Calculated properties

r2SCAN+D4 run on tetragonal CuAgI2 in P-4m2 finished: smallest energy separation to the next band among states near the valence band maximum = 0.00 eV, m_h* along the lightest direction = 1.10 m_0, highest hole effective mass in any crystal direction = 1.79 m_0, energy separation to the next band at the valence band maximum = 0.00 eV, heaviest directional mass among electrons and holes = 1.79 m_0, maximum DOS mass m_d* of the two carrier types = 2.22 m_0
r2SCAN+D4 run on GaTeI in P3m1 finished: smallest energy separation to the next band among states near the valence band maximum = 0.00 eV, m_h* along the lightest direction = 1.30 m_0, highest hole effective mass in any crystal direction = 3.01 m_0, energy separation to the next band at the valence band maximum = 0.00 eV, average in-plane electron effective mass = 0.13 m_0